DFT results

Q: What does HSE06 hybrid DFT give for Ti on Ga's site in zinc-blende GaP (space group F-43m) (charge +1) (remark: from a small supercell, whose images affect the defect strongly)?
A: The radial distance R of the 4 nearest P atoms from Ti is 2.39 angstrom and the Ti–P bond-stretching stiffness for each of the 4 P atoms closest to Ti is 8.2 eV/Å².